BaIrCu (C2/m), Sr substituting for Ba, 1 in 12 by r2SCAN+SOC => N(E) within ~0.4 eV of E_F 0.453 states/eV per atom
Ba2AuCu (110) (Fm-3m), 5.5 Å thick film by PBEsol => work function φ 2.20 eV